{"formula": "vanadium aluminium carbide", "sg": "R3m", "xc": "r²SCAN", "phonon energy at which the cumulative resistivity at 77 K reaches 50% of its total [meV]": 28}
{"formula": "AlSc2Si2", "sg": "P4/mbm", "xc": "r²SCAN", "phonon energy at which the cumulative resistivity at 77 K reaches 50% of its total [meV]": 22}
{"formula": "SrNiSn3", "sg": "I4mm", "xc": "PBEsol with spin–orbit coupling", "phonon energy at which the cumulative resistivity at 77 K reaches 50% of its total [meV]": 10}
{"formula": "PdNi3Y2Ge4", "sg": "P-4m2", "xc": "r²SCAN", "phonon energy at which the cumulative resistivity at 77 K reaches 50% of its total [meV]": 13}
{"formula": "CrB-type CoTh", "xc": "r²SCAN", "phonon energy at which the cumulative resistivity at 77 K reaches 50% of its total [meV]": 8.8}
{"formula": "Ag3BiSe4", "sg": "I-42m", "xc": "PBEsol with spin–orbit coupling", "phonon energy at which the cumulative resistivity at 77 K reaches 50% of its total [meV]": 3.9}
{"formula": "RhLaBN", "sg": "P4/nmm", "xc": "r²SCAN", "phonon energy at which the cumulative resistivity at 77 K reaches 50% of its total [meV]": 14}
{"formula": "RhPtSb2", "sg": "P-3m1", "xc": "r²SCAN", "phonon energy at which the cumulative resistivity at 77 K reaches 50% of its total [meV]": 7.5}